First-principles data

DFT (r2SCAN) run on NiPd3Se in P21 finished: density = 10.22 g/cm³, energy above competing phases = 87 meV/atom, cohesive energy = 3.98 eV/atom, states at Fermi level = 0.55 per eV per atom
DFT (r2SCAN) run on Mg3Fe9O15N in R3m, #160 finished: density = 4.65 g/cm³, energy above competing phases = 59 meV/atom, cohesive energy = 5.19 eV/atom
r2SCAN+rVV10 run on Si2TeO7 in R-3, #148, no spin finished: density = 3.65 g/cm³, cohesive energy = 5.41 eV/atom
DFT (r2SCAN) run on β-Sn in I41/amd finished: density = 7.15 g/cm³, energy above competing phases = 126 meV/atom, cohesive energy = 3.13 eV/atom, states at Fermi level = 0.44 per eV per atom [experiment: density = 7.3 g/cm³ (A5, 298 K), cohesive energy = 3.12 eV per atom (heats of formation)]
DFT (r2SCAN) run on Y2Rh3Pt3B4 (yttrium rhodium platinum boride) in P6/mmm, #191 finished: density = 11.35 g/cm³, energy above competing phases = 139 meV/atom, cohesive energy = 6.23 eV/atom, states at Fermi level = 0.26 per eV per atom
DFT (r2SCAN) run on Bi2CdO6 (bismuth cadmium oxide) in Pnnm, #58 finished: density = 8.33 g/cm³, energy above competing phases = 45 meV/atom, cohesive energy = 3.50 eV/atom, states at Fermi level = 0.10 per eV per atom
DFT (r2SCAN) run on PtGaAlO5 in P-1 finished: density = 7.97 g/cm³, energy above competing phases = 23 meV/atom, cohesive energy = 5.19 eV/atom
DFT (r2SCAN) run on CaTiSe2 (calcium titanium selenide) in P21/m, #11 finished: density = 4.53 g/cm³, energy above competing phases = 73 meV/atom, cohesive energy = 4.69 eV/atom, states at Fermi level = 0.02 per eV per atom